Calculated properties

- monoclinic BiSbTe3 in C2/m, monoclinic, nanosheet, 1 layer: HSE06@PBE calculated electronic band gap 1.3 eV
- rock-salt indium nitride, (001)-oriented surface, 9.3 Å film: PBEsol surface formation energy 0.9 J m⁻²
- 2H-germanium, (10-10)-oriented surface, 6.9 Å film, hydrogen-capped: HSE06 E_vac − E_VBM 4.9 eV
- NaBi, (110) thin film, about 14 Å thick ({100} on the underlying cubic axes), with Li for the outermost Na: PBEsol (remark: doubtful) average DOS within approximately ±0.2 eV of the Fermi level 0.439 states/eV per atom